tetragonal LaTi2TaO8 (space group I-4m2, no. 119)
functional: B3LYP
calculated lowest direct bandgap: 4.349 eV

orthorhombic Ge2SSe (space group Pmn2_1, no. 31)
functional: LDA
heat of formation: -0.3 eV per atom

monoclinic Mg3Cd4SeTe6 (space group Cm, no. 8), -1% (001) biaxial strain
functional: HSE06@PBE
calculated bandgap energy: 2.0 eV

Na2CO3 (space group C2/m), +0.75% biaxial strain in the (001) plane
functional: PBEsol
electron effective mass m*: 0.61 m0

MgZnTe2 (space group R3m)
functional: SevenNet-l3i5 (machine-learned potential)
minimum optical phonon frequency ω_min at the Γ point (imaginary modes negative): 39.25 cm-1

orthorhombic Ta2TiAl9 (space group Fmmm, no. 69)
functional: MACE-MPA-0 (machine-learned potential)
heat of formation: -0.4 eV per atom

trigonal In3GaAl2N6 (space group P3m1, no. 156)
functional: PBE0@PBE
calculated bandgap energy: 2.0 eV

monoclinic WMo2S6 (space group Cm, no. 8), uniaxial strain ∥ [010]: -1.5%
functional: HSE06@PBE
calculated bandgap energy: 1.3 eV

carbon (C), two-dimensional crystal, uniaxial ΔL/L_0 = +1% along the in-plane direction orthogonal to a shortest lattice vector
functional: LDA
minimum optical phonon frequency ω_min at the Γ point (imaginary modes negative): 894.4 cm-1

rhombohedral SrNiCr3O8 (space group R-3m, no. 166)
functional: r2SCAN
net magnetic moment μ: 0.6 μ_B/atom

GeVS2Se2, two-dimensional crystal
functional: PBEsol
DOS near E_F (about ±0.2 eV): 0.353 states/eV per atom

tetragonal BaSrHf2O6 (space group P4/mmm, no. 123), uniaxial strain ∥ [001]: +2.4%
functional: PBEsol
calculated bandgap energy: 3.5 eV

monoclinic Sn4GePb7 (space group Cm, no. 8)
functional: SevenNet-0 (machine-learned potential)
heat of formation: 0.2 eV per atom

trigonal HfZrS4 (space group P-3m1, no. 164), (0001) biaxial strain, ε_∥ = +4.5%, ε_⊥ = 0
functional: GW (G0W0@PBE)
calculated lowest direct bandgap: 2.292 eV

cubic Fe15Co (space group Pm-3m, no. 221)
functional: r2SCAN
net magnetic moment μ: 2.5 μ_B/atom

trigonal Ba3O2Se (space group P-3m1, no. 164)
functional: r2SCAN
electron effective mass m*: 0.49 m0

hexagonal Ru2Ge (space group P6_3/mmc, no. 194), at p = 4.5 GPa
functional: r2SCAN
net magnetic moment μ: 0.4 μ_B/atom

hexagonal TaMoS4 (space group P-6m2, no. 187), at p = 0.5 GPa
functional: PBE+D3(BJ)
volume per atom: 18 Å^3/atom

HfZrTaO6 (space group P3m1)
functional: MACE-MPA-0 (machine-learned potential)
isotropic shear modulus μ (Hill approximation): 91.99 GPa
Young's modulus E in the Hill approximation: 247.4 GPa
elastic stiffness coefficient c11: 387.4 GPa
elastic stiffness coefficient c12: 178.7 GPa
elastic stiffness coefficient c13: 233.6 GPa
elastic stiffness coefficient c33: 326.6 GPa

Ge2SiN4 (space group Pm), +1% uniaxial strain along [010]
functional: LDA
calculated lowest direct bandgap: 3.110 eV

cubic MgZn3O4 (space group P-43m, no. 215), uniaxial strain ∥ [001]: +1.5%
functional: PET-MAD-S 1.6+D3(BJ) (machine-learned potential)
volume per atom: 12 Å^3/atom

K2CaC2O6 (space group R-3m), +3% uniaxial strain along [1-100]
functional: GLLB-SC
remark: doubtful
harmonic average of the effective mass of holes over crystal directions: 3.132 m0

orthorhombic BaCaTi2O6 (space group Imm2, no. 44), uniaxial strain ∥ [100]: -3%
functional: PBE
strain averaged over the two transverse directions: 0.454 %

trigonal Mo4SSe5Te2 (space group P3m1, no. 156), +1.6% (0001) biaxial strain
functional: WC
calculated lowest direct bandgap: 0.861 eV

Ga2TeSe (space group P3m1)
functional: PBE+D3(BJ)
volume per atom: 27 Å^3/atom

monoclinic Zr3Si3N8 (space group C2, no. 5)
functional: MACE-MPA-0 (machine-learned potential)
minimum optical phonon frequency ω_min at the Γ point (imaginary modes negative): 98.35 cm-1

rhombohedral SnSiGe2 (space group R3m, no. 160), uniaxial strain ∥ [0001]: +2.4%
functional: PET-MAD-S 1.6 (machine-learned potential)
strain energy per atom: 4.983 meV atom⁻¹
axial stress under uniaxial loading (tensile positive): 2.608 GPa

tetragonal K2CuCl4 (space group P4/mmm, no. 123), cell parameters taken from K2PdCl4
functional: optB88-vdW
maximum atom-resolved spin moment: 0.434 Bohr magnetons

tetragonal LiLaSn2O6 (space group I-42m, no. 121)
functional: SevenNet-l3i5 (machine-learned potential)
minimum optical phonon frequency ω_min at the Γ point (imaginary modes negative): -203.3 cm-1

orthorhombic TaMo3S8 (space group Imm2, no. 44), uniaxial strain ∥ [001]: -0.5%
functional: GFN1-xTB (tight binding)
volume per atom: 17 Å^3/atom

monoclinic Pd4GeSi3 (space group Pm, no. 6), +2.4% (001) biaxial strain
functional: PBE
volume per atom: 16 Å^3/atom

tetragonal CeCrAsS (space group P4/nmm, no. 129)
functional: PBEsol
crystal density: 6.512 g/cm^3
⟨d_NN⟩: 2.614 angstrom
a-axis length: 4.136 angstrom
c-axis length: 8.916 angstrom
⟨d⟩ from the Ce site to its 4 NNs: 2.713 angstrom